First-principles data

## orthorhombic K<sub>2</sub>PtS<sub>2</sub>(001)/rhombohedral BaSiF<sub>6</sub>(10-10) junction
r2SCAN+rVV10 results
work of interfacial separation: 0.452 J/m²
minimum distance across the interface d<sub>min</sub>: 2.50 Å
interface dipole (ID): -1.90 eV

## trigonal SrMg<sub>2</sub>Bi<sub>2</sub>(0001)/tetragonal AgAlSe<sub>2</sub>(110) junction
r2SCAN+rVV10 results
work of interfacial separation: 0.725 J/m²
minimum distance across the interface d<sub>min</sub>: 2.52 Å
interface dipole (ID): -1.06 eV

## monolayer MoSe2 on IrTe2
r2SCAN+rVV10 results
work of adhesion W<sub>adh</sub> for rigid separation: 0.343 J/m²
sheet-to-surface distance: 3.38 Å
WF of the contact: 5.08 eV
vacuum level shift on adding the 2D layer: -0.287 eV

## Y<sub>5</sub>Hf<sub>3</sub>N<sub>8</sub> (R-3m)
r2SCAN meta-GGA results
elastic shear modulus: 154 GPa
Young modulus: 371 GPa

## junction between InAlP (In content 75%) and AlGaAs (Al content 6.25%), (001) orientation, at the in-plane lattice constant of Al<sub>0.25</sub>Ga<sub>0.75</sub>As
HSE06 + SOC results
conduction-band edge of Al<sub>0.0625</sub>Ga<sub>0.9375</sub>As above that of In<sub>0.75</sub>Al<sub>0.25</sub>P: -0.154 eV
valence-band edge of In<sub>0.75</sub>Al<sub>0.25</sub>P above that of Al<sub>0.0625</sub>Ga<sub>0.9375</sub>As: -0.479 eV
calculated E<sub>g</sub>(In<sub>0.75</sub>Al<sub>0.25</sub>P): 2.00 eV
calculated E<sub>g</sub>(Al<sub>0.0625</sub>Ga<sub>0.9375</sub>As): 1.37 eV

## Im-3m Cr(111) on P63/mmc Zn(0001)
r2SCAN+rVV10 results
work of interfacial separation: 3.25 J/m²
minimum distance across the interface d<sub>min</sub>: 2.49 Å
CPD: -0.603 eV

## I4/m Ti4O5(101) on Fm-3m Cu(100), fit 3
r2SCAN+rVV10 results
work of interfacial separation: 2.80 J/m²
minimum distance across the interface d<sub>min</sub>: 2.35 Å
CPD: -1.27 eV

## fcc Au(111)/rhombohedral ZnTiO<sub>3</sub>(0001) junction
r2SCAN+rVV10 results
remark: this method failed a lab check: work of separation
work of interfacial separation: 1.04 J/m²

## scheelite-type SrZnF<sub>4</sub>(001)/cubic ZnS(100) heterojunction
r2SCAN+rVV10 with HSE06 band edges results
valence-band edge of SrZnF<sub>4</sub> above that of ZnS: -4.73 eV
conduction-band edge of SrZnF<sub>4</sub> above that of ZnS: -0.476 eV

## cubic Co<sub>2</sub>MnSi(110) contact on orthorhombic Bi<sub>2</sub>SiO<sub>5</sub>(110)
r2SCAN+rVV10 with HSE06 band edges results
remark: this method failed a lab check: a barrier's change between two metals on one substrate
Schottky barrier Φ<sub>n</sub>: 1.22 eV
Schottky barrier Φ<sub>p</sub>: 2.51 eV

## orthorhombic SrRuO<sub>3</sub>(010)/monoclinic InGa<sub>3</sub>N<sub>4</sub>(010) [wurtzite (11-20)] junction
r2SCAN+rVV10 results
remark: this method failed a lab check: work of separation
work of interfacial separation: 3.06 J/m²

## GdSi in contact with InGaAs<sub>2</sub>(001)
r2SCAN with HSE06 band edges results
remark: this method failed a lab check: a barrier's change between two contacts on one III–V crystal; this method failed a lab check: a barrier's change between two nitrides or other such compounds on Si or Ge; 4f levels left out
Schottky barrier Φ<sub>n</sub>: -0.0441 eV
Schottky barrier Φ<sub>p</sub>: 0.563 eV

## P63/mmc Os(10-10) on Im-3m W(110), fit 2
r2SCAN+rVV10 results
work of interfacial separation: 6.48 J/m²
minimum distance across the interface d<sub>min</sub>: 2.51 Å
CPD: 0.156 eV

## orthorhombic SrSn(010) contact on rhombohedral Ga<sub>3</sub>PO<sub>7</sub>(11-20), lattice match 2
r2SCAN+rVV10 with HSE06 band edges results
remark: this method failed a lab check: a barrier's change between two metals on one substrate
Schottky barrier Φ<sub>n</sub>: 1.11 eV
Schottky barrier Φ<sub>p</sub>: 4.36 eV

## F-43m CdTe(111)B on C2/c Lu2SiO5(11-1)
r2SCAN+rVV10 results
work of interfacial separation: 0.853 J/m²
minimum distance across the interface d<sub>min</sub>: 2.21 Å
interface dipole (ID): 1.18 eV

## NbRhSb (Pnma)
r2SCAN+rVV10 results
ΔE<sub>f</sub>: -0.40 eV atom⁻¹

## C2/m TaSb2(10-1) on R-3c ScBO3(10-14)
r2SCAN+rVV10 with HSE06 band edges results
remark: this method failed a lab check: a barrier's change between two metals on one substrate
Schottky barrier Φ<sub>n</sub>: 3.26 eV
Schottky barrier Φ<sub>p</sub>: 3.05 eV

## orthorhombic LaAsTe(001)/cubic BaSnO<sub>3</sub>(100) heterojunction
r2SCAN+rVV10 with HSE06 band edges results
valence-band edge of LaAsTe above that of BaSnO<sub>3</sub>: 3.04 eV
conduction-band edge of LaAsTe above that of BaSnO<sub>3</sub>: 0.910 eV

## orthorhombic SrZnO<sub>2</sub>(100)/monoclinic Gd<sub>3</sub>BiO<sub>3</sub>(001) heterojunction
r2SCAN+rVV10 with HSE06 band edges results
remark: 4f levels left out
valence-band edge of SrZnO<sub>2</sub> above that of Gd<sub>3</sub>BiO<sub>3</sub>: -3.79 eV
conduction-band edge of SrZnO<sub>2</sub> above that of Gd<sub>3</sub>BiO<sub>3</sub>: -0.552 eV

## cubic CoSi<sub>2</sub>(111)/cubic RhSi(100) junction, lattice match 3
r2SCAN+rVV10 results
work of interfacial separation: 2.75 J/m²
minimum distance across the interface d<sub>min</sub>: 2.25 Å
CPD: 0.614 eV

## Be in contact with SiGe(110)
r2SCAN meta-GGA results
interfacial energy: 1.62 J/m²

## cubic GaN(110)/cubic AlAs(110) junction
r2SCAN+rVV10 results
work of interfacial separation: 1.68 J/m²
minimum distance across the interface d<sub>min</sub>: 1.86 Å
interface dipole (ID): -0.127 eV

## Ba3In2O5Cl2 (I4/mmm)
r2SCAN meta-GGA results
incompressibility: 73 GPa

## hexagonal Ti(10-10)/cubic NaBr(100) junction
r2SCAN+rVV10 results
minimum distance across the interface d<sub>min</sub>: 2.69 Å
interface dipole (ID): 1.35 eV